DFT results

Calculations on V3W in Immm with DFT-r2SCAN yield a 400–700 nm absorption cross section per volume of a sphere in water in the small-particle limit of 11 μm²/μm³ and a 700–1350 nm absorption cross section per volume of a sphere in water in the small-particle limit of 5.2 μm²/μm³.
With r²SCAN + SOC, we obtain for zirconium germanate (ZrGeO4) in I41/amd, tetragonal a valence-band spin splitting Δv of 0.00 meV, a valence-band spin-splitting strength αv of 0.00 eV Å, a SOC-induced conduction-band spin splitting of 0.00 meV and a spin-splitting coefficient α for conduction electrons of 0.00 eV Å.
With DFT-r2SCAN, we obtain for As2O7Pt2 in Fd-3m, cubic a 5d-projected electron count per Pt site in the occupied bands of 7.6, an occupied Pt 5d band centre relative to the VBM of -4.73 eV, a 4s-projected electron count per As site in the occupied bands of 1.8, an occupied As 4s band centre relative to the VBM of -9.40 eV, a 4p-projected electron count per As site in the occupied bands of 1.6 and an occupied As 4p band centre relative to the VBM of -5.11 eV.
With DFT-r2SCAN, we obtain for calcium palladium phosphide (CaPd2P2) in P4/nmm, tetragonal an electric field gradient (EFG) Vzz at calcium nuclei of 0.25 ×10²¹ V/m², an electric field gradient asymmetry η at the calcium nucleus of 0.00, a modulus of the calcium nuclear quadrupole coupling e²Qq/h of 0.252 MHz and a highest pure quadrupole resonance frequency of calcium of 0.054 MHz.
With r²SCAN+U+rVV10, we obtain for KAg2VBr6 in P1 an effective valence band density of states (300 K) of 1e+20 cm⁻³, a VB1–VB2 splitting in the spin channel of the VBM of 0.10 eV and an energy separation between the spin-up and spin-down valence-band maxima of 0.03 eV.
With DFT-r2SCAN, we obtain for lanthanum aluminum silicide (La2Al3Si4) in Cmce, orthorhombic an unscreened plasma energy of the conduction electrons of 3.20 eV, a lowest bare plasma energy over all polarisations of 1.97 eV, a lowest bulk plasmon energy of 14.67 eV, a localized surface plasmon resonance quality factor −ε1/ε2 at 633 nm of 0.02, an opaque-surface solar absorptance α_sol of 37 % and a T_vis of a 10 nm film of 14 %.
Calculations on Ta2V3Ru intermetallic in R-3m, rhombohedral with DFT-r2SCAN yield a 400–700 nm absorption cross section per volume of a sphere in water in the small-particle limit of 9.0 μm²/μm³ and a 700–1350 nm absorption cross section per volume of a sphere in water in the small-particle limit of 2.9 μm²/μm³.
Calculations on titanium vanadium germanide (Ti4VGe3) in I4/mcm, tetragonal with DFT-r2SCAN yield a 3d-projected electron count per Ti site in the occupied bands of 3.0, a normalized first moment of the occupied Ti 3d projected density of states about EF of -1.57 eV, a 3d-projected electron count per V site in the occupied bands of 3.9, a normalized first moment of the occupied V 3d projected density of states about EF of -1.61 eV, a 4s-projected electron count per Ge site in the occupied bands of 1.4 and a normalized first moment of the occupied Ge 4s projected density of states about EF of -9.24 eV.
With DFT-r2SCAN, we obtain for Y2Co2Ga3 in C2/m a net spin moment of 0.00 μB/atom.
Calculations on Li4PTe in P-1, triclinic with r²SCAN + SOC yield a valence-band spin splitting Δv of 0.00 meV, a valence-band spin-splitting strength αv of 0.00 eV Å, a SOC-induced conduction-band spin splitting of 0.00 meV and a spin-splitting coefficient α for conduction electrons of 0.00 eV Å.
Calculations on cesium plutonium bromide (Cs3PuBr7) in Cm, monoclinic with r²SCAN+rVV10 shifted to the HSE06 gap yield a real part of the refractive index at 589 nm with the electric field 45° off the a axis of 1.90, a n (λ = 589 nm, E at 4° to b) of 1.95 and a RI at 589 nm (25° from the c axis) of 2.08.
Calculations on Co3Se2Te2 in C2/m, monoclinic with DFT-HSE06 yield a theoretical Eg of 0.00 eV.
With DFT-r2SCAN, we obtain for NaLi2Mg2SbO6 in C2/m a minimum Sb–O interatomic distance of 1.98 Å, a minimum Mg–O interatomic distance of 2.07 Å, a minimum Li–O interatomic distance of 2.14 Å and a minimum Na–O interatomic distance of 2.28 Å.
Calculations on cerium ytterbium sulfide (CeYb3S6) in P21/m, monoclinic with r²SCAN+rVV10 yield an E_form of -2.19 eV atom⁻¹.
With r²SCAN+rVV10, we obtain for sodium gallium bromide (NaGa2Br3) in I4/mmm, tetragonal a CBM effective mass of 0.34 m0.
Calculations on Tl2PbAuBr6 in P-1 with r²SCAN+rVV10 shifted to the HSE06 gap yield a theoretical offset of the absorption onset above the band gap of 0.18 eV, an absorption threshold for vertical transitions at α = 10 μm⁻¹ of 0.97 eV, an α_direct at λ = 589 nm of 2.6 per μm and an ideal solar conversion efficiency of a 0.5 micron thick PV cell without phonon-assisted absorption of 22.9 %.
With DFT-HSE06, we obtain for AcFeO6Po in P-31c, trigonal a largest unsigned sphere-projected magnetic moment among iron sites of 4.06 μ_B.
With DFT-r2SCAN, we obtain for tetragonal MnFeAs in P4/nmm a plasma frequency of 2.52 eV, a r.m.s. Fermi speed of 3.20 ×10⁵ m/s, a bulk resistivity × electron mean free path of 30.2 ×10⁻¹⁶ Ω m², a minimum plasma frequency of 1.58 eV, a largest principal value of ωp of 2.87 eV and a ρ0λ along the best axis of 25.9 ×10⁻¹⁶ Ω m².
With DFT-r2SCAN, we obtain for Cl3H2Tl in C2/c, monoclinic an electric field gradient (EFG) Vzz at thallium nuclei of -6.10 ×10²¹ V/m², an electric field gradient asymmetry η at the thallium nucleus of 0.26, an electric field gradient (EFG) Vzz at hydrogen nuclei of 1.39 ×10²¹ V/m², an electric field gradient asymmetry η at the hydrogen nucleus of 0.01, a modulus of the hydrogen nuclear quadrupole coupling e²Qq/h of 0.096 MHz and a highest pure quadrupole resonance frequency of hydrogen of 0.073 MHz.
With DFT-r2SCAN, we obtain for Fe2Rh2Pt5 intermetallic in Fmmm, orthorhombic a 3d-projected electron count per Fe site in the occupied bands of 6.4, a normalized first moment of the occupied Fe 3d projected density of states about EF of -3.88 eV, a 4d-projected electron count per Rh site in the occupied bands of 8.3, a normalized first moment of the occupied Rh 4d projected density of states about EF of -2.56 eV, a 5d-projected electron count per Pt site in the occupied bands of 9.0 and a normalized first moment of the occupied Pt 5d projected density of states about EF of -3.62 eV.
Calculations on ScZrRhZn intermetallic in P4mm, tetragonal with DFT-r2SCAN yield a ρ × λ (worst axis) of 20.4 ×10⁻¹⁶ Ω m².
Calculations on B2Ru5SiW2 in P4/mbm, tetragonal with DFT-r2SCAN yield an electronic density of states N(EF) with SO coupling of 0.36 per eV per atom and a SOC-corrected cohesive energy of 6.67 eV atom⁻¹.
With DFT-r2SCAN, we obtain for Mo2FeCo3 intermetallic in P63/mmc, hexagonal an elastic constant C11 of 346 GPa, an elastic constant C12 of 173 GPa, an elastic constant C13 of 140 GPa, an elastic constant C33 of 402 GPa and an elastic constant C44 of 96.3 GPa.
Calculations on PdAuGa2 intermetallic in C2/m, monoclinic with DFT-r2SCAN yield a mean atoms-in-molecules (AIM) charge on Pd of -0.53 e, a mean atoms-in-molecules (AIM) charge on Au of -0.71 e and a mean atoms-in-molecules (AIM) charge on Ga of 0.62 e.